Calculated properties

CsTl<sub>2</sub>H<sub>3</sub>F<sub>6</sub> (C2/m, #12) / DFT (PBEsol) / mean bond length at the Cs site for 6-fold coordination: 2.976 Å / mean bond length at the Tl site for 6-fold coordination: 2.775 Å
cesium indium bromide (CsInBr<sub>2</sub>) (C2/c, #15) / DFT (r2SCAN) / mean bond length at the Cs site for 6-fold coordination: 3.621 Å
CsKScInO<sub>4</sub> (P-1, #2) / hybrid DFT (HSE06) / mean bond length at the Cs site for 6-fold coordination: 2.894 Å